First-principles data

| Crystal | Symmetry | Case | Functional | Result |
|---|---|---|---|---|
| orthorhombic ScGa₂ intermetallic | Imma | spin-orbit: if heavy | r2SCAN meta-GGA | lowest principal value of ρe-ph at 300 K from r2SCAN with any correction for spin-orbit interaction 21.11 μΩ·cm; ρ_max/ρ_min over directions (r2SCAN, SOC-corrected where applicable) 1.45; resistivity due to phonon scattering at 77 K, calculated with Ziman's formula 3.88 μΩ·cm; r2SCAN phonon-limited temperature coefficient of resistivity α at 300 K with any correction for spin-orbit coupling 0.365 % per K; Drude relaxation time at 300 K (r2SCAN, with any spin-orbit correction) 9.8 fs; plasma frequency ωp (r²SCAN, with any spin-orbit correction) 4.36 eV |
| orthorhombic rhodium copper silicide (RhCuSi) | Pnma | spin-orbit: if heavy | r2SCAN meta-GGA | lowest principal value of ρe-ph at 300 K from r2SCAN with any correction for spin-orbit interaction 20.23 μΩ·cm; ρ_max/ρ_min over directions (r2SCAN, SOC-corrected where applicable) 1.43; r2SCAN Ziman electron-phonon resistivity at 77 K, SOC-corrected where applicable 3.81 μΩ·cm; r2SCAN phonon-limited temperature coefficient of resistivity α at 300 K with any correction for spin-orbit coupling 0.363 % per K; Drude relaxation time at 300 K (r2SCAN, with any spin-orbit correction) 8.7 fs; plasma frequency ωp (r²SCAN, with any spin-orbit correction) 4.95 eV |
| orthorhombic scandium zinc boride (Sc₇Zn₂B₁₀) | Cmmm | spin-orbit: if heavy | r2SCAN meta-GGA | lowest principal value of ρe-ph at 300 K from r2SCAN with any correction for spin-orbit interaction 16.03 μΩ·cm; ρ_max/ρ_min over directions (r2SCAN, SOC-corrected where applicable) 4.67; r2SCAN Ziman electron-phonon resistivity at 77 K, SOC-corrected where applicable 1.86 μΩ·cm; phonon-limited TCR at 300 K 0.462 % per K; Drude relaxation time at 300 K (r2SCAN, with any spin-orbit correction) 13.7 fs; plasma frequency ωp (r²SCAN, with any spin-orbit correction) 4.05 eV |
| tetragonal Ni₃Be₂Zn intermetallic | P4/mmm | - | r2SCAN meta-GGA | lowest principal value of ρe-ph at 300 K from r2SCAN with any correction for spin-orbit interaction 5.37 μΩ·cm |
| cubic CuSeS | P2₁3 | spin-orbit: if heavy | r2SCAN meta-GGA | lowest principal value of ρe-ph at 300 K from r2SCAN with any correction for spin-orbit interaction 47.25 μΩ·cm; ρ_max/ρ_min over directions (r2SCAN, SOC-corrected where applicable) 1.00; resistivity due to phonon scattering at 77 K, calculated with Ziman's formula 8.37 μΩ·cm; r2SCAN phonon-limited temperature coefficient of resistivity α at 300 K with any correction for spin-orbit coupling 0.358 % per K; Drude relaxation time at 300 K (r2SCAN, with any spin-orbit correction) 6.6 fs; plasma frequency ωp (r²SCAN, with any spin-orbit correction) 3.96 eV |
| SrZnAl3 | I4mm | spin-orbit: if heavy | r2SCAN meta-GGA | lowest principal value of ρe-ph at 300 K from r2SCAN with any correction for spin-orbit interaction 9.89 μΩ·cm; ρ_max/ρ_min over directions (r2SCAN, SOC-corrected where applicable) 4.73; resistivity due to phonon scattering at 77 K, calculated with Ziman's formula 1.65 μΩ·cm; r2SCAN phonon-limited temperature coefficient of resistivity α at 300 K with any correction for spin-orbit coupling 0.382 % per K; Drude relaxation time at 300 K (r2SCAN, with any spin-orbit correction) 17.2 fs; plasma frequency ωp (r²SCAN, with any spin-orbit correction) 4.60 eV |
| rhombohedral molybdenum boride (MoB₂) | R3̄m | spin-orbit: if heavy | r2SCAN meta-GGA | lowest principal value of ρe-ph at 300 K from r2SCAN with any correction for spin-orbit interaction 5.79 μΩ·cm; ρ_max/ρ_min over directions (r2SCAN, SOC-corrected where applicable) 2.78; r2SCAN Ziman electron-phonon resistivity at 77 K, SOC-corrected where applicable 0.70 μΩ·cm; r2SCAN phonon-limited temperature coefficient of resistivity α at 300 K with any correction for spin-orbit coupling 0.496 % per K; electron momentum relaxation time at 300 K (Drude model) 34.0 fs; unscreened plasma frequency ωp from the r²SCAN functional 3.77 eV |
| orthorhombic YBC₅ | Amm2 | spin-orbit: if heavy | r2SCAN meta-GGA | lowest principal value of ρe-ph at 300 K from r2SCAN with any correction for spin-orbit interaction 16.47 μΩ·cm; ρ_max/ρ_min over directions (r2SCAN, SOC-corrected where applicable) 2.24; r2SCAN Ziman electron-phonon resistivity at 77 K, SOC-corrected where applicable 1.93 μΩ·cm; r2SCAN phonon-limited temperature coefficient of resistivity α at 300 K with any correction for spin-orbit coupling 0.472 % per K; Drude relaxation time at 300 K (r2SCAN, with any spin-orbit correction) 17.2 fs; plasma frequency ωp (r²SCAN, with any spin-orbit correction) 3.33 eV |
| V5SiC2 | I4/mcm | - | r2SCAN meta-GGA | lowest principal value of ρe-ph at 300 K from r2SCAN with any correction for spin-orbit interaction 20.56 μΩ·cm |
| orthorhombic scandium cobalt boride (ScCoB₂) | Cmcm | spin-orbit: if heavy | r2SCAN meta-GGA | lowest principal value of ρe-ph at 300 K from r2SCAN with any correction for spin-orbit interaction 13.01 μΩ·cm; ρ_max/ρ_min over directions (r2SCAN, SOC-corrected where applicable) 1.73; r2SCAN Ziman electron-phonon resistivity at 77 K, SOC-corrected where applicable 1.08 μΩ·cm; r2SCAN phonon-limited temperature coefficient of resistivity α at 300 K with any correction for spin-orbit coupling 0.466 % per K; Drude relaxation time at 300 K (r2SCAN, with any spin-orbit correction) 15.2 fs; plasma frequency ωp (r²SCAN, with any spin-orbit correction) 4.23 eV |
| tetragonal Ni₃ZnAl₂ intermetallic | P4/mmm | spin-orbit: if heavy | r2SCAN meta-GGA | lowest principal value of ρe-ph at 300 K from r2SCAN with any correction for spin-orbit interaction 7.06 μΩ·cm; ρ_max/ρ_min over directions (r2SCAN, SOC-corrected where applicable) 1.02; r2SCAN Ziman electron-phonon resistivity at 77 K, SOC-corrected where applicable 1.09 μΩ·cm; r2SCAN phonon-limited temperature coefficient of resistivity α at 300 K with any correction for spin-orbit coupling 0.367 % per K; Drude relaxation time at 300 K (r2SCAN, with any spin-orbit correction) 16.1 fs; plasma frequency ωp (r²SCAN, with any spin-orbit correction) 6.54 eV |
| orthorhombic Y₃GeSe₂ | Immm | spin-orbit: if heavy | r2SCAN meta-GGA | lowest principal value of ρe-ph at 300 K from r2SCAN with any correction for spin-orbit interaction 17.90 μΩ·cm; ρ_max/ρ_min over directions (r2SCAN, SOC-corrected where applicable) 1.23; r2SCAN Ziman electron-phonon resistivity at 77 K, SOC-corrected where applicable 3.00 μΩ·cm; r2SCAN phonon-limited temperature coefficient of resistivity α at 300 K with any correction for spin-orbit coupling 0.362 % per K; electron momentum relaxation time at 300 K (Drude model) 15.0 fs; unscreened plasma frequency ωp from the r²SCAN functional 4.04 eV |